Computed values

| formula | theory | remark | out-of-plane height of Zn above the monolayer's outer atomic plane in the 0 charge state [Å] | Zn Bader charge, charge state 0 [e] |
|---|---|---|---|---|
| Zn adatom on a freestanding 2H-WSe2 monolayer | HSE06 hybrid DFT | such sites, shapes and spins missed their lab check | 3.52 | 0.03 |